Computed values

F-terminated Si(111) (one F per top-layer Si atom), Cl atom (in Cl3Zr; bonded to Zr; one of 3 alike) of reacted ZrCl4 (split into Cl3FZr (with F from the slab, on F) and Cl (on Si)), at a coverage of 0.87/nm² | PBEsol ΔSCF on r2SCAN+rVV10 geometries (remark: its lab check passed, but had no case like this; an idealized termination; other products may be lower) | Cl 2p3/2 binding energy (referenced to the vacuum level of the adsorbate-free surface, calibrated to one measured line) 205.02 eV
single Ag adatom on the bare wurtzite ZnO(10$\bar{1}$0) surface | transition-state theory on rev-vdW-DF2 with r2SCAN+rVV10's prefactor (remark: the same calculation in r2SCAN+rVV10 missed its lab check on barriers) | adatom hop rate per path along the second-easiest diffusion direction at 25 °C 5.7e+06 s⁻¹ | adatom hop rate per path along the second-easiest diffusion direction at 100 °C 6.9e+07 s⁻¹ | adatom hop rate per path along the second-easiest diffusion direction at 250 °C 1.2e+09 s⁻¹ | adatom hop rate per path along the second-easiest diffusion direction at 400 °C 5.9e+09 s⁻¹
α-cristobalite SiO2(101) with 4.9 single silanols per nm², band of the antisymmetric Ti-O stretch of O bonded to C and Ti (mixed with the O-C stretch of CH3 bonded to O; one mode per cell) at the reacting site after the step Hf-O-H* + Ti(OMe)4 → Hf-O-Ti(OMe)3* + MeOH (earlier: HfCl4 binds at O-H and loses Cl as HCl, then H2O replaces the grafted group's Cl with OH, releasing HCl (three times)), 1.6 nm² cell | rev-vdW-DF2 (remark: such values missed their lab check in r2SCAN+rVV10; the product may have lower forms) | wave number (harmonic) 623 1/cm
cubic O$_{3}$Y$_{2}$, zirconium-for-yttrium substitution (Zr$_{Y}$), 6-fold O-coordinated Y site, mean distance 2.28 Å, total magnetic moment 1 μB for q = 0 and 0 μB for q = -1, metastable configuration for q = 0 | DD-r2SCAN + one-dimensional multiphonon theory with HSE06 coupling (remark: such values missed their lab check badly, and real capture can be far faster) | electron capture cross section by direct multiphonon emission at 300 K for the defect in charge state 0 2.8e-14 cm²
InP, carbon interstitial defect (C$_{i}$), defect conc. 1E20/cm³, zero charge, 2 unpaired e⁻ | r2SCAN + T-matrix and Boltzmann transport (remark: this method missed its lab check; leaves out scattering by the defect's spin or reorientation; rough, as an atom is too loosely held to be harmonic) | average rate of phonon scattering by defects at 0.5 THz from bond-stiffness changes alone 0.11 ns⁻¹ | average rate of phonon scattering by defects at 1 THz from bond-stiffness changes alone 3.5 ns⁻¹ | average rate of phonon scattering by defects at 1.5 THz from bond-stiffness changes alone 56 ns⁻¹ | average rate of phonon scattering by defects at 2 THz from bond-stiffness changes alone 45 ns⁻¹ | average rate of phonon scattering by defects at 3 THz from bond-stiffness changes alone 46 ns⁻¹
amorphous InGaZnO$_{4}$ with 6.9 OH/nm², band of the bend of OH bonded to Ga and In (the higher in wavenumber of 2 such; one mode per cell) at the reacting site after the step O-AlCl2* + H2O → O-AlCl(OH)* + HCl (earlier: AlCl3 monomer binds at O-H and loses Cl as HCl), supercell cross-section 1.2 nm² | PBEsol (remark: not checked against measurements; one small patch, and a learned potential made the glass; the product may have lower forms) | IR intensity per cell with the field normal to the surface 4.5 km/mol
interphase-boundary diffusion of Pd along coincidence-matched Ru(0001)/Ti-terminated TiN(111), commensurate 16:13 interface supercell, rotated 13.9°, TiN strained 0.3%/0.3% | r²SCAN (remark: this method missed its lab check; an idealized interface) | segregation energy relative to the most stable site in bulk Ru (negative = favourable) -0.61 eV
AlMo$_{3}$ (Pm$\bar{3}$n, No. 223), ruthenium diffusion by exchange with a vacancy, substitutional on the Mo site, paired with V_Mo | r²SCAN (remark: not checked against measurements; an upper bound; activation energies built on it missed their lab check) | migration energy along [001] 3.41 eV | E$_{m}$ (3D), upper bound 3.52 eV | energy of the highest solute–vacancy exchange transition state above the lowest-energy solute–vacancy pair 3.19 eV
the second transition state in the aqueous cleavage of the Ge-Si bond of GeH(SiH3)(OH)-SiH3 (a cluster model of SiGe) by water (helped by H3PO4), 3 further explicit waters, etchant at 1 mol/L, direct path with no adduct; at this point: H transfer | ωB97M-V/SMD//B3LYP-D4 | central Ge atomic charge (IAO) 0.99 e | IAO atomic charge on the departing Si atom -0.23 e
reaction Al(CH3CH(CH2)CH3)Cl* → Al(CH3CH(CH2)CH3)* + Cl* on Al/Cu-terminated θ-CuAl2(101) | RPBE//rev-vdW-DF2 (remark: this method puts whole depositions too far uphill) | reaction energy with each species adsorbed separately -0.11 eV
SiO$_{2}$/Si$_{0.75}$Ge$_{0.25}$(001) interface with the Si$_{0.75}$Ge$_{0.25}$ strained to Si, Si dangling bond (backed by two Si and one Ge, a model of the Pb1 centre) with As in place of the Si near the interface, z = 1.0 Å into Si$_{0.75}$Ge$_{0.25}$, with z = 0 at interface 1 | r²SCAN (remark: one site in one model; not checked against measurements) | passivation reaction energy (negative if exothermic) exchanging atoms with grey As and Si (Fermi level at mid-gap of Si0.75Ge0.25) -1.35 eV
interstitial hydrogen just below the silicon-terminated (021) surface of ZrSi$_{2}$, b > a > c, H at 1.6 atoms nm⁻², most stable shallow subsurface site (≤ 2.58 Å) | r2SCAN+rVV10 on rescaled rev-vdW-DF2 geometries (remark: the same calculation in rev-vdW-DF2 missed its lab check on pure metals) | E$_{abs}$ = E(host + H) − E(host) − ½ E(H$_{2}$, gas) 0.36 eV | energy relative to adsorbed H 0.93 eV
reaction HfCpNCl* → HfCpCl* + N* on Hf/N-terminated HfN(100) | harmonic transition-state theory on rev-vdW-DF2 (remark: this method missed its lab check on barriers) | log10 of the rate constant of the forward reaction in s⁻¹ at 200 °C -15.0 | log10 of the rate constant of the forward reaction in s⁻¹ at 300 °C -10.1 | log10 of the rate constant of the forward reaction in s⁻¹ at 400 °C -6.7 | lg(k$_{rev}$/s⁻¹) at 300 °C, site-normalised, unit coverages 8.5
a-In-Ga-O (cation ratio In:Ga = 1:5), Ga atom (bonded to 4 O at 1.77 to 1.86 Å), pristine structure from quench run 6 | HSE06 on r2SCAN geometries (remark: such values missed their lab check; a learned potential made the glass) | C_Q (e²qQ/h) of ⁷¹Ga -15.9 MHz
amorphous InGaZnO_x (In/Ga/Zn molar ratio 4/1/1), O atom (bonded to 4 In; to 3 In without the defect; 3.01 Å from the defect) at an O vacancy holding one H (charge +1; as H on metal; the missing O was bonded to 4 In; nearest metals In at 2.1 Å, In at 2.2 Å, In at 2.3 Å, In at 2.8 Å and In at 3.8 Å) | LAK on r2SCAN geometries (remark: such values missed their lab check; a learned potential made the glass) | ¹⁷O quadrupole coupling constant (C_Q) 2.63 MHz
AlN, scandium–hafnium defect pair (Sc$_{Al}$–Hf$_{Al}$), charge 0, spin 1/2, about C1 symmetry, nucleus: Al with 4 N at 1.86 to 1.92 Å, 3.05 Å from the atom with the most spin | HSE06 | e²qQ/h of ²⁷Al 3.30 MHz | η$_{Q}$ 0.65 | ∫(ρ↑ − ρ↓) dV over the atom's Voronoi cell 0.087 electrons | local p-channel spin population (PAW-sphere projection) 0.008 electrons | d contribution to the site's PAW-sphere spin magnetisation 0.010 electrons